First-principles data

- Fr2Cd2Te2S [C2/m]: r2SCAN+rVV10 field gradient Vzz (Fr) 13.2 ×10²¹ V/m², field gradient's asymmetry (Fr) 0.54, field gradient Vzz (Cd) -4.49 ×10²¹ V/m², field gradient's asymmetry (Cd) 0.78, field gradient Vzz (Te) -12.9 ×10²¹ V/m², field gradient's asymmetry (Te) 0.88
- La3Ag2Sn [Cmmm, orthorhombic]: r²SCAN field gradient Vzz (Ag) 1.96 ×10²¹ V/m², field gradient's asymmetry (Ag) 0.54, field gradient Vzz (Sn) 5.00 ×10²¹ V/m², field gradient's asymmetry (Sn) 0.84